First-principles data

| compound | space group | theory | remark | result |
|---|---|---|---|---|
| glaserite-type K$_{3}$TmV$_{2}$O$_{8}$ | - | r2SCAN | - | incompressibility 52 GPa |
| YAuO (yttrium gold oxide) | P4/nmm, No. 129 | r2SCAN | metallic, and in good metals electrons carry most of the heat | ratio of bulk modulus to shear modulus 3.00; longitudinal elastic wave velocity (v$_{l}$) 3.88 km/s; transverse sound velocity 1.86 km/s; mean sound speed 2.10 km/s; T$_{Debye}$ 239 K; minimum lattice contribution to the thermal conductivity 0.62 W/m·K |
| Cs$_{2}$TlCeF$_{6}$ (cesium thallium cerium fluoride) | Fm$\bar{3}$m, No. 225 | r2SCAN+U | - | conduction-band density-of-states effective mass 9.5 mₑ; CB effective density of states at 300 K 7.3e+20 cm^-3; energy offset of the next same-spin conduction band 0.00 eV; exchange splitting between the conduction band minima of the two spin channels 0.17 eV; DOS effective mass m*$_{DOS}$ (holes) 29 mₑ; VB effective density of states at 300 K 4e+21 cm^-3 |
| DyCu3Mn4O12 | Im-3 | r2SCAN+U | - | elastic stiffness constant C$_{11}$ 359 GPa; elastic stiffness constant C$_{12}$ 153 GPa; elastic stiffness constant C$_{44}$ 113 GPa |